| Compound | Symmetry | System | Functional | Remark | Surface energy γ [J m⁻²] |
|---|---|---|---|---|---|
| ScTi2O5 (scandium titanium oxide) | #15 | (31-4)-oriented surface | r²SCAN | - | 1.26 |
| Cd4Te3S | P-4m2 | (100) surface | r2SCAN+rVV10 | - | 0.39 |
| C6O3N6 | P21 | (11-2) surface | r2SCAN+rVV10 | - | 0.16 |
| Tb2MgNi2 | P4/mbm | (201) surface, no spin | r2SCAN+rVV10 | - | 1.35 |
| Sr2RuTaO6 (strontium ruthenium tantalum oxide) | #12 | (100)-oriented surface | r²SCAN | - | 1.36 |
| Ti2NbSb | P4/mmm | (110) surface | GGA-PBEsol | - | 1.53 |
| Pd25Ge9 (palladium germanide) | #147 | (0001)-oriented surface | r2SCAN+rVV10 | - | 1.79 |
| ZrSe3 | P21/m | (10-3) surface | r2SCAN+rVV10 | - | 0.33 |
| intermetallic HfPdAu2 (011) | #59 | - | r²SCAN | - | 1.51 |
| AgBS2 (103) | #122 | - | r²SCAN | - | 0.34 |
| LaCo2Ge2 (lanthanum cobalt germanide) | #139 | (001)-oriented surface | r²SCAN | - | 1.26 |
| Ag2CdSnTe4 (silver cadmium tin telluride) | #121 | (001)-oriented surface | r²SCAN | - | 0.20 |
| aluminum tantalate (110) | #60 | - | r²SCAN | - | 1.40 |
| Cs3BAs2 | C2/c | (11-1) surface | r²SCAN | - | 0.17 |
| SrMgIn2 | Cmcm | (110) surface | r2SCAN+rVV10 | - | 0.70 |
| B1 hafnium nitride (100) | - | - | r²SCAN | - | 1.67 |
| intermetallic ScHf3 (041) | #63 | - | r²SCAN | - | 1.83 |
| CuS2 | Pa-3 | (100) surface | r²SCAN | - | 0.28 |
| Zn2OS (103) | #122 | - | r²SCAN | - | 0.83 |
| spinel nickel germanate (310) | - | - | r2SCAN+U | - | 1.95 |
| ordered In0.75Al0.25Bi (331) | #215 | - | r2SCAN+rVV10 | - | 0.54 |
| ReO3-type aluminum fluoride (210) | - | - | r²SCAN | - | 0.98 |
| HfNiGa | P-62m | (0001) surface, no spin | r²SCAN | - | 2.26 |
| BaMgTe2 | Pnma | (101) surface | r2SCAN+rVV10 | perhaps lowered by a distortion | 0.51 |